Compound & Space group & Theory & Result \\
\hline
Na2PdO3 & C2/m & r²SCAN & mean on site force constant (Na) 85 N/m; mean on site force constant (Pd) 521 N/m; mean on site force constant (O) 194 N/m \\
Cu2GaBS4 & I-4 & r²SCAN & mean on site force constant (Cu) 72 N/m; mean on site force constant (Ga) 184 N/m; mean on site force constant (B) 209 N/m; mean on site force constant (S) 200 N/m \\
NaMn(SCN)3·3H2O & P-3 & r²SCAN+rVV10 & mean on site force constant (S) 226 N/m \\
Pr2Cu2O5 & Pbam & r²SCAN & mean on site force constant (Pr) 173 N/m; mean on site force constant (Cu) 248 N/m; mean on site force constant (O) 152 N/m \\
Mn2P2S7 & C2 & r²SCAN & mean on site force constant (Mn) 100 N/m; mean on site force constant (P) 357 N/m; mean on site force constant (S) 155 N/m \\
PbF4 (lead tetrafluoride) & I4/mmm & r²SCAN+rVV10 & mean on site force constant (Pb) 455 N/m; mean on site force constant (F) 119 N/m \\
AlCrW2O8 & P2/c & r²SCAN+U & mean on site force constant (Al) 266 N/m; mean on site force constant (Cr) 353 N/m; mean on site force constant (W) 541 N/m; mean on site force constant (O) 256 N/m \\
Li2TaNbO4 & P-6m2 & r²SCAN & mean on site force constant (Li) 49 N/m; mean on site force constant (Ta) 571 N/m; mean on site force constant (Nb) 554 N/m; mean on site force constant (O) 219 N/m \\
EuFe4P12 & Im-3 & r²SCAN & mean on site force constant (Eu) 112 N/m; mean on site force constant (Fe) 302 N/m; mean on site force constant (P) 200 N/m \\
C12H10Li2O6 & C2/c & r²SCAN+rVV10 & mean on site force constant (Li) 78 N/m; mean on site force constant (H) 245 N/m; mean on site force constant (C) 796 N/m; mean on site force constant (O) 462 N/m \\
Ti11Se4 & C2/m & r²SCAN & mean on site force constant (Ti) 134 N/m; mean on site force constant (Se) 183 N/m \\
Ti2CdC MAX phase & - & r²SCAN & mean on site force constant (Ti) 227 N/m; mean on site force constant (Cd) 66 N/m; mean on site force constant (C) 252 N/m \\